Ti-for-Si substitution at the (114)[1-10] symmetric tilt grain boundary in WSi2 with the C11b structure (segregation site: most compressed Si, boundary area per solute atom = 0.82 nm²) was studied in r²SCAN (remark: not checked against measurements), where its energy of the segregated solute minus that of the solute on a substitutional site in bulk WSi2 equals -0.72 eV.